{"compound": "O_C + H near the SiO₂/4H-SiC interface on the (11-20) face", "system": "2.5 Å into the 4H-SiC from interface 1", "method": "TASK", "remark": "one site in one model; a metastable level in HSE06; the same calculation in HSE06 missed its lab check", "position of the +1/0 charge transition level relative to the valence-band maximum of 4H-SiC [eV]": 2.90, "position of the 0/-1 charge transition level relative to the valence-band maximum of 4H-SiC [eV]": 1.98}